Simulation summary

Crystal & Case & Theory & Remark & Result \\
\hline
a-SiO2 on a-InGaZnO4 & O atom (bonded to 2 Si at 1.59 to 1.63 Å with an angle of 158°; 2.9 Å from the defect's centre; 1.8 Å into the amorphous SiO2 from the interface) at an O vacancy with added Cl (charge +1; 0.6 Å into the amorphous InGaZnO4 from the interface) in a stack & HSE06 ΔSCF & atoms' shifts narrowly missed their lab check; one small model of the interface; includes a wider rearrangement of the stack; includes this model's interface dipole & O 1s chemical shift from the average binding energy in the bulk-like region of the amorphous InGaZnO4 in the absence of the defect 1.90 eV \\
Al2O3 film on the GaN(0001) substrate & O atom (bonded to 3 Al at 1.72 to 2.00 Å; 1.9 Å from the defect's centre; 2.9 Å into the amorphous Al2O3 from the interface at the N face (000-1) of GaN) at interstitial H (charge +1; 3.5 Å into the amorphous Al2O3 from the interface at the N face (000-1) of GaN) in a stack & PBEsol ΔSCF on HSE06 geometries & atoms' shifts narrowly missed their lab check; one small model of the interface; the glass has partly ordered; includes a wider rearrangement of the stack & O 1s chemical shift from the average binding energy in the bulk-like region of the amorphous Al2O3 in the absence of the defect 0.64 eV; O 1s ΔBE (initial-state part, ref. mean BE inside a-Al2O3 without the defect) 0.69 eV; core-hole screening part of the oxygen 1s XPS peak shift from the mean position inside the defect-free amorphous Al2O3 layer -0.05 eV \\
a-Si3N4 with 4.3 NH2/nm² and 4.3 NH/nm² & O atom (bonded to C, and to Si of the surface) of intact adsorbed MeCHO, θ = 0.86 nm⁻² & r2SCAN ΔSCF on r2SCAN+rVV10 geometries & not checked against measurements; one small patch, and a learned potential made the glass; the surface is metastable, as it has a lower form; at best metastable, as a reacted form is lower & core-level O 1s binding-energy shift (relative to O bonded to C in gaseous MeCHO) -3.41 eV; initial-state part of the O 1s shift (relative to O bonded to C in gaseous MeCHO) -1.61 eV; final-state (screening) part of the O 1s shift (relative to O bonded to C in gaseous MeCHO) -1.80 eV \\
amorphous indium gallium zinc oxide with an atomic ratio of In:Ga:Zn = 1:3:6 & O atom (neighbours Zn at 1.91 Å (which has 3 O), Ga at 1.93 Å (4 O), Zn at 1.99 Å (4 O), Zn at 2.17 Å (4 O); 2.67 Å from the defect) at an O vacancy (charge 0; the missing O was bonded to 1 Ga and 3 Zn; nearest metals Zn at 1.5 Å, Ga at 1.5 Å, Zn at 2.0 Å, Zn at 2.3 Å and Zn at 3.4 Å) & LAK ΔSCF on r2SCAN geometries & not checked against measurements; a learned potential made the glass & O 1s XPS binding energy shift vs. the mean over O atoms in the defect-free film 0.08 eV \\